First-principles data

[SevenNet-l3i5 (machine-learned potential)] Ba2Bi2O2Se3 (space group C2/m): Debye temperature from elastic wave velocities = 171.9 K
[DFT (LDA)] ScGaZnO4 (space group R3m), -0.75% (0001) biaxial strain: mean atomic volume = 10.9 Å^3/atom
[DD-PBE0] MgB2SiO6 (space group R-3): calculated minimum direct energy gap = 9.876 eV
[mBJ] Be4TeO3 (space group Amm2): conduction-band effective mass = 0.31 m0
[r2SCAN+D3(BJ)] YBrCl2 (space group P1) (remark: without LO-TO splitting): ω_max(Γ) = 271 cm^-1
[DFT-r2SCAN] LiAg2Sc3O6 (space group C2/m): conduction-band effective mass = 0.71 m0
[DFT-PBEsol] FePtNi10 (space group C2/m), -2.4% strain along [010], no Poisson relaxation: lowest zone-center optical phonon frequency (negative if imaginary) = 113.0 cm^-1
[LDA (VWN)] BaCaAu2Ag2 (space group P-3m1), at 2 GPa: DOS within ~0.2 eV of EF = 0.299 states/eV per atom
[DFT-r2SCAN] Nb2MoIr (space group Fm-3m): λep = 1.551, average distance an electron travels between collisions at 300 K = 2.153 nm
[BEEF-vdW] KScS2 (space group P-3m1): Debye temperature from elastic wave velocities = 384.0 K
[DFT-PBEsol] LiLa2TaS4O2 (space group P1) (remark: without LO-TO splitting): ω_max(Γ) = 658 cm^-1
[DFT-r2SCAN] CsRb2MgBr5 (space group Immm), +0.75% (100) biaxial strain (remark: without LO-TO splitting): ω_max(Γ) = 235 cm^-1